Simulation summary

formula	case	theory	remark	result
4H-SiC with SiO$_2$ films on its polar faces (model 4)	O atom (bonded to 1 H at 1.00 Å and 2 Si at 1.75 to 1.78 Å; bonded to the added H; 0.9 Å into the amorphous SiO2 from the interface at the Si face (0001) of 4H-SiC) at a regular C-C bond with added H (charge +1; 0.2 Å into the 4H-SiC from the interface at the Si face (0001) of 4H-SiC) in a stack	HSE06 hybrid DFT	one small model of the interface; the passivant doesn't stay bonded at the defect	intrinsic-atomic-orbital (IAO) charge of O (ground state) -0.74 e
amorphous HfO$_2$ with 6.7 OH/nm²	reaction O-H* + HfI4 → O-HfI3* + HI at a full inhibitor layer of butylphosphonic acid (bound by BuPO3H2 + OH* → PC4H10O3* + H2O; 3.3 per nm²), less one molecule per cell,, 1.19 nm² cell, gas at 10 Pa	transition-state theory on ωB97M-V//r2SCAN+rVV10	not checked against measurements; from a constrained structure, not a true saddle; one patch of a glass that a learned potential made; the products lie above the transition state; with estimated vibrations	log10 of the net rate per site in s⁻¹, ignoring competing reactions (150 °C) -0.5; log10 of the net rate per site in s⁻¹, ignoring competing reactions (250 °C) 2.1; log10 of the net rate per site in s⁻¹, ignoring competing reactions (350 °C) 3.5